We ran AM05 on HfPbS₃ (R3m) (remark: doubtful: it includes the strain energy of another functional's geometry) and found that its relative energy E_rel (reference: Pm3̄m structure) is -121.7 meV per atom.